Computed values

We ran r2SCAN on HSE06 geometries on the Sn_In–O_i complex in c-In2O3 (net charge 0, electron spin 1/2, host In site with 6 bonds to O averaging 2.19 Å, symmetry close to C1) (remark: this charge is never the stable one) and found that its total spin population on the In atoms is -0.01 electrons, its total spin population on the O atoms is 1.01 electrons and its total spin population on the Sn atoms is -0.01 electrons.
When an O atom (bonded to 2 In and 2 Ga; 3.11 Å from the defect) at an O vacancy holding two H (charge 0; as two H on metals; the missing O was bonded to 2 In and 1 Ga; nearest metals Ga at 1.9 Å, Ga at 2.7 Å, In at 2.9 Å, Ga at 3.2 Å and In at 3.3 Å) in non-crystalline In-Ga oxide of metal composition In:Ga = 1:2 is calculated with r2SCAN (remark: not checked against measurements; a learned potential made the glass; with the core hole its sign may differ), the initial-state O 1s binding energy relative to the average for oxygen in the defect-free film is -0.29 eV and the initial-state O 1s core-level binding energy shift relative to the same atom in the defect-free structure is -0.26 eV.
We ran r2SCAN+rVV10 on a 5-atom Sn cluster on Ag(111) (unreacted with the surface) (remark: this method missed its lab check) and found that its energy of the non-flat (heaped or upright) geometry referenced to the flat-lying geometry is 0.72 eV.
We ran HSE06 on r2SCAN+rVV10 geometries on a free-standing (110) slab of polar orthorhombic (Pca21) HfO2 with 8 cation layers (36 Å² surface cell with 1 O chemisorbed on each side in a peroxide configuration, polar along [001]) (remark: not checked against measurements) and found that its abs. face-to-face vacuum-level offset is 0.01 eV and its IP − IP_bare (each from the bulk valence band edge and averaged over both faces) is 1.26 eV.
When a surface Al atom (bonded to 5 O, and to N of the adsorbate; 1.6 Å below the adsorbate-free surface's top heavy atom) beside intact adsorbed aniline on hydroxylated α-Al2O3(1-102) (4.1 terminal OH/nm², 4.1 bridging OH/nm²) (adsorbed at a surface density of 0.82 × 10¹⁴ per cm²) is calculated with PBEsol ΔSCF on r2SCAN+rVV10 geometries (remark: its calibration, in a metal, may not carry over), the Al 2p3/2 BE (vs. E_vac of the adsorbate-free surface, one-point calibration to experiment) is 78.71 eV.
When an In atom (bonded to 5 O at 2.04 to 2.21 Å) in non-crystalline In-Ga oxide of metal composition In:Ga = 2:1 (quenched sample no. 6, free of defects) is calculated with HSE06 on r2SCAN geometries (remark: such values missed their lab check, which had only other elements; a learned potential made the glass), the ¹¹⁵In NQCC (C_Q) is 246 MHz.
We ran r2SCAN-D4//ωB97X-D3(BJ) on the gas-phase ligand exchange HfHI3 + SiH4 → HfH2I2 + SiH3I (remark: not checked against measurements; the saddle lies below the separated products) and found that its ΔH‡ (298 K, singlet path, vs. separated reactants) is 82.3 kJ/mol.
When the reaction Ru(hfac)2(CO)2(g) + 7/9 (CH3)3CNH2(g) → Ru(s) + 4 CF3CHO(g) + 13/9 CH3CCH(g) + 7/9 HCN(g) + 2 CO(g) (hfac: hexafluoroacetylacetonate) is calculated with r2SCAN+rVV10//rev-vdW-DF2 (remark: this method missed its lab check, putting depositions too far uphill), the reaction energy (electronic) is 9.99 eV, the thermodynamic driving force as ΔG of reaction at 200 °C, each gas at 1 bar is 3.71 eV, the thermodynamic driving force as ΔG of reaction at 300 °C, each gas at 1 bar is 2.54 eV and the thermodynamic driving force as ΔG of reaction at 400 °C, each gas at 1 bar is 1.38 eV.